With DFT (PBEsol), we obtain for Ba6In2NO (Fm-3m, no. 225) (remark: doubtful: the cell and its end members may not have kept one structure) an E_mix (ref. Ba3InO and Ba3InN, both Pm-3m) of -20.93 meV atom⁻¹.